Computed values

r2SCAN+U predicts that tetragonal LaCrO4 (space group No. 141) has a highest phonon frequency ω_max of 941 1/cm, a highest LO phonon frequency at Γ of 933 1/cm, an average phonon frequency ⟨ω⟩ of 355 1/cm, a Debye temperature from the first moment of the phonon density of states of 682 K, a largest phonon band gap of 187 1/cm and a zero-point energy correction of 66.1 meV per atom. HSE06 + SOC gives mobile holes (h⁺) in tetradymite-type Bi2TeSe2 an absolute Seebeck coefficient S(T = 300 K) at doping level N = 1e+18 cm⁻³ of 473 μV K⁻¹, an absolute Seebeck coefficient S(T = 300 K) at doping level N = 1e+19 cm⁻³ of 318 μV K⁻¹, an absolute Seebeck coefficient S(T = 300 K) at doping level N = 1e+20 cm⁻³ of 147 μV K⁻¹ and an absolute Seebeck coefficient S(T = 300 K) at doping level N = 1e+21 cm⁻³ of 49 μV K⁻¹. r2SCAN+rVV10 and r2SCAN gives orthorhombic ScInTe3 (space group No. 36) a piezoelectric stress coefficient e_33 maximized over crystal orientation of 0.27 C/m2, a maximum longitudinal piezoelectric strain constant of 4.6 pC/N, a largest shear piezoelectric modulus d of 8.5 pC/N, an abs(d_h) of 5.4 pC/N, a piezoelectric voltage constant g_33 maximized over crystal orientation of 30.8 mV m/N and a highest electromechanical coupling constant K² (thickness mode) of 0.7 %. r2SCAN predicts that rhombohedral AgGaO2 (space group No. 160) has an average ion-clamped dielectric constant of 5.58. r2SCAN gives orthorhombic Sn3O4 (space group No. 55) (T = 300 K) a phononic part of the thermal conductivity for heat flow along the crystallographic a axis of 2.5 W m⁻¹ K⁻¹, a lattice thermal conductivity along the b axis of 4.2 W m⁻¹ K⁻¹ and a κ_L along c of 12 W m⁻¹ K⁻¹. r2SCAN gives monoclinic Ge3Se2S (space group No. 12) a ΔE_f of -0.13 eV per atom. r2SCAN gives orthorhombic HfMoSi (space group No. 62) a highest phonon frequency ω_max of 417 1/cm, an average phonon frequency ⟨ω⟩ of 229 1/cm, a Debye temperature from the first moment of the phonon density of states of 439 K, a largest phonon band gap of 102 1/cm, a zero-point energy correction of 42.5 meV per atom and a c_V(298 K) of 0.220 J g⁻¹ K⁻¹. r2SCAN predicts that BaPd(PO4)2 (space group C2/m) has a mean vibrational wavenumber of the Ba sublattice of 88 1/cm, a mean vibrational wavenumber of the Pd sublattice of 270 1/cm, a mean vibrational wavenumber of the P sublattice of 619 1/cm and a mean vibrational wavenumber of the O sublattice of 508 1/cm. r2SCAN gives hexagonal Ba4Zn3F14 (space group No. 189) (remark: signs depend on the cell's orientation) a second-harmonic generation coefficient d11 of -0.26 pm/V. r2SCAN + SOC gives mobile holes (h⁺) in SiS2-type BeI2 an absolute Seebeck coefficient S(T = 900 K) at doping level N = 1e+18 cm⁻³ of 716 μV K⁻¹, an absolute Seebeck coefficient S(T = 900 K) at doping level N = 1e+19 cm⁻³ of 518 μV K⁻¹, an absolute Seebeck coefficient S(T = 900 K) at doping level N = 1e+20 cm⁻³ of 325 μV K⁻¹ and an absolute Seebeck coefficient S(T = 900 K) at doping level N = 1e+21 cm⁻³ of 156 μV K⁻¹. r2SCAN gives monoclinic CuSeO4 (space group No. 11) (T = 600 K) a phonon frequency below which 50% of the heat is carried of 65 1/cm and a phonon frequency below which 90% of the heat is carried of 272 1/cm. r2SCAN gives monoclinic Hf2ZrNi4As4 (space group No. 6) a Ni a-axis RMS displacement at 298 K of 0.087 Å, a root-mean-square displacement of nickel atoms along b at 298 K of 0.078 Å, an rms displacement of Ni along c at 298 K of 0.076 Å, an As a-axis RMS displacement at 298 K of 0.070 Å, a root-mean-square displacement of arsenic atoms along b at 298 K of 0.067 Å and an rms displacement of As along c at 298 K of 0.073 Å. r2SCAN+U predicts that orthorhombic MgVO3 (space group No. 63) (T = 600 K) has a third- to second-order force ratio F_3/F_2 in percent at classical thermal displacements of 21, a % of heat-carrying phonon scattering from 4ph processes of 34 and a percentage of lattice thermal conductivity from wave-like tunnelling of 10. r2SCAN gives CuPtF6 (space group Cc) (at 300 K) a phononic part of the thermal conductivity for heat flow along the crystallographic a axis of 3.0 W m⁻¹ K⁻¹, a lattice thermal conductivity along the b axis of 3.0 W m⁻¹ K⁻¹ and a κ_L along c of 2.9 W m⁻¹ K⁻¹. r2SCAN + SOC gives mobile holes (h⁺) in triclinic GaS2 (space group No. 2) (remark: The undoped crystal's own electrons and holes change the coefficient by 10 μV/K or more up to 10¹⁸ per cm³ at 900 K, and the second set's often at heavier doping and lower temperature too. Those values hang on the gap, and on giving electrons and holes the same relaxation time. r2SCAN usually makes a gap too narrow. HSE06 gives these bands a gap of 2.16 eV) an absolute Seebeck coefficient S(T = 300 K) at doping level N = 1e+18 cm⁻³ of 703 μV K⁻¹, an absolute Seebeck coefficient S(T = 300 K) at doping level N = 1e+19 cm⁻³ of 505 μV K⁻¹, an absolute Seebeck coefficient S(T = 300 K) at doping level N = 1e+20 cm⁻³ of 309 μV K⁻¹ and an absolute Seebeck coefficient S(T = 300 K) at doping level N = 1e+21 cm⁻³ of 129 μV K⁻¹. r2SCAN gives orthorhombic SrNi5As3 (space group No. 63) a NN Ni–As separation of 2.28 Å and a NN Sr–As separation of 3.15 Å.